Calculated properties

Within DFT-LDA, a (100) surface slab of FeSb2O6 (ca. 9 Å thick, outermost oxygen exchanged for selenium) is found to have a largest single-site spin moment (m_max) of 3.713 Bohr magnetons.
AlMnTlF6 (space group P312) was studied in MS1, where its largest single-site spin moment (m_max) equals 4.629 Bohr magnetons.
NiMgO2 (space group Pmmm) was studied in r2SCAN+rVV10, where its largest single-site spin moment (m_max) equals 1.576 Bohr magnetons.
The (1 0 0) surface of Fe2NpSi2 (space group I4/mmm) (thickness t = 3.9 Å) was studied in DFT-LDA (remark: doubtful: the result may have an error that comes from the set-up or the analysis), where its largest single-site spin moment (m_max) equals 1.104 Bohr magnetons.
Within GGA-PBEsol, NbFeBa2O6 (space group Fm-3m) (remark: not the ground state) is found to have a largest single-site spin moment (m_max) of 3.916 Bohr magnetons.
MnPt3O6 (space group Cmmm) was studied in MGGAC (remark: not the ground state), where its largest single-site spin moment (m_max) equals 4.557 Bohr magnetons.
A sheet of AgCoCl3 (space group Cmc21) (1 layer) was studied in r2SCAN+rVV10 (remark: not the ground state), where its largest single-site spin moment (m_max) equals 2.564 Bohr magnetons.
Within r2SCAN+rVV10, WCoMg2O6 (space group R3) is found to have a largest single-site spin moment (m_max) of 2.576 Bohr magnetons.
Within WC, RuBaSbO6 (space group P312) is found to have a largest single-site spin moment (m_max) of 1.821 Bohr magnetons.
VWTa2S8 (space group Pmm2) was studied in HSE06+D3(BJ), where its largest single-site spin moment (m_max) equals 1.548 Bohr magnetons.
Within HISS, the (1 0 0) surface of NiPd2F8 (space group C2/m) (thickness t = 8.9 Å) (remark: not the ground state) is found to have a largest single-site spin moment (m_max) of 1.061 Bohr magnetons.
Ru_{Ta} in double perovskite TaYSr2O6 (sublattice concentration 1/4) was studied in HSE06 hybrid DFT (remark: doubtful: differences from other cells or methods may come from unequal k-meshes, smearings or other settings), where its largest single-site spin moment (m_max) equals 1.879 Bohr magnetons.